Computed values

[HSE06 on r2SCAN geometries] a-InGaZnO₄, O atom (bonded to 2 In and 1 Ga at 1.81 to 2.12 Å), defect-free, melt-quenched sample 3 (remark: such values missed their lab check; a learned potential made the glass): ¹⁷O C_Q = 5.67 MHz